DFT results

BEEF-vdW run on Nb3B2 (space group P4/mbm, tetragonal), (101) surface plane, 5.8 Å thick layer finished: work function = 3.95 eV; vs measured: Nb3B2 (P4/mbm): work function = 3.37 eV (298 K)
r2SCAN+D3(BJ)+SOC run on NbAu4 (space group I4/m, tetragonal), (110) surface plane, 13.5 Å thick layer finished: density of states within about 0.2 eV of the Fermi level = 0.545 states/eV per atom